B6TaTi2V2 [Cmmm] was studied in DFT-r2SCAN, where its interband ε2 averaged over 800–2500 nm equals 38.
B5CoLaO10 [P21/c] was studied in r2SCAN+U, where its stiffness matrix element C44 equals 98.1 GPa, its stiffness matrix element C55 equals 87.5 GPa, its stiffness matrix element C66 equals 93.7 GPa, its stiffness matrix element C15 equals 39.8 GPa, its stiffness matrix element C25 equals 5.0 GPa and its stiffness matrix element C35 equals 4.1 GPa.
Within DFT-r2SCAN, MgRuSi [I4mm] is found to have an interband threshold energy Eib of 0.91 eV, a solar-weighted absorptance of an optically thick sample of 52 %, a T_vis of a 10 nm film of 24 %, a width of the hyperbolic region of 0.00 eV and an interband ε2 averaged over 800–2500 nm of 5.1.
BaPdRhSb2 [P4/nmm] was studied in DFT-r2SCAN, where its E_form equals -0.8 eV/atom.
Bi2CsKO4 [C2] was studied in DFT-HSE06, where its theoretical direct band gap equals 3.20 eV, its theoretical fundamental gap including spin–orbit effects equals 3.09 eV and its theoretical SOC-corrected minimum direct gap equals 3.11 eV.
Within DFT-r2SCAN, TaV4W3 [Pmmm] is found to have a theoretical band-gap energy of 0.0 eV.
Al2SrTe4 [Cccm] was studied in r2SCAN+rVV10, where its conduction-band effective mass along a equals 0.29 m_e, its electron effective mass along the c axis equals 0.34 m_e and its electron m* (∥ b) equals 0.35 m_e.
Within DFT-r2SCAN, AcFN [C2/m] is found to have a VB1–VB2 splitting of 0.17 eV.
Within DFT-HSE06, cesium manganese tribromide (CsMnBr3) [R-3m] is found to have a theoretical direct band gap of 4.64 eV.
Within r2SCAN+rVV10, C14H14Cl2CuN2O2 [P-1] is found to have a bulk modulus K of 14 GPa.
Within DFT-r2SCAN, the 237Np Mössbauer spectrum of UNpSbN2 [I4mm] is found to have an isomer shift at Np nuclei (NpAl2 standard) of -2 mm/s.
La3Ni2In4 [C2/m] was studied in DFT-r2SCAN, where its Fermi-level DOS projected onto La 5d orbitals (per eV per La atom) equals 0.43, its Fermi-level DOS projected onto La 4f orbitals (per eV per La atom) equals 0.070, its Fermi-level DOS projected onto Ni 3d orbitals (per eV per Ni atom) equals 0.37, its Fermi-level DOS projected onto In 5s orbitals (per eV per In atom) equals 0.018 and its Fermi-level DOS projected onto In 5p orbitals (per eV per In atom) equals 0.32.
FeIn2Zr6 [P-62m] was studied in DFT-r2SCAN, where its ρλ product along the least favorable axis equals 66.7 ×10⁻¹⁶ Ω m².
Within DFT-r2SCAN, filled skutterudite Fe4P12Yb is found to have a total magnetic moment per atom of 0.1 μB per atom.
Within r2SCAN+rVV10, C20H24Cl6Sn2 [P-1] is found to have an E_form of -0.2 eV/atom.
Within r2SCAN+rVV10, Cl6CsLiPa [P-31c] is found to have a shortest Li–Cl bond length of 2.58 angstrom, a shortest Pa–Cl bond length of 2.65 angstrom and a shortest Cs–Cl bond length of 3.43 angstrom.
O12TaY6 [R-3] was studied in DFT-r2SCAN, where its stiffness matrix element C11 equals 268 GPa, its stiffness matrix element C12 equals 126 GPa, its stiffness matrix element C13 equals 99.7 GPa, its stiffness matrix element C33 equals 279 GPa, its stiffness matrix element C44 equals 80.4 GPa and its stiffness matrix element C14 equals -2.5 GPa.
Within DFT-r2SCAN, TbMnB4 [Pbam] is found to have an E_form of -0.7 eV/atom.
Within DFT-r2SCAN, CoHfIr [Imma] is found to have an unscreened Drude plasma energy of 3.20 eV, a smallest principal Drude plasma energy ħω_p of 2.74 eV, a lowest plasmon energy ħω_pl of 16.38 eV, a solar-weighted absorptance of an optically thick sample of 39 %, a T_vis of a 10 nm film of 14 % and a width of the hyperbolic region of 0.00 eV.
Within r2SCAN + SOC, BaO6SbSrY [P222] is found to have a r2SCAN band gap with spin-orbit coupling of 4.65 eV.
Within DFT-r2SCAN, AuPd6V2 [C2/m] is found to have a magnitude of the spin contribution to the vanadium magnetic moment in the presence of SOC of 1.76 μB.
MnRu2W [Fm-3m] was studied in DFT-r2SCAN, where its mean Bader basin volume V_Bader of W equals 14.3 Å³, its mean Bader basin volume V_Bader of Mn equals 10.1 Å³ and its mean Bader basin volume V_Bader of Ru equals 16.5 Å³.
Cu2Y2Zn [Immm] was studied in DFT-r2SCAN, where its Vzz at the Y nucleus equals -2.63 ×10²¹ V/m², its Y quadrupolar asymmetry parameter ηQ equals 0.09, its Vzz at the Cu nucleus equals 5.31 ×10²¹ V/m², its Cu quadrupolar asymmetry parameter ηQ equals 0.09, its unsigned quadrupole coupling constant (QCC) of Cu equals 28.3 MHz and its highest zero-field quadrupole resonance frequency of the Cu nuclei equals 14.2 MHz.
Within DFT-r2SCAN, YTiO3F [C2/m] is found to have a VB1–VB2 splitting of 0.00 eV.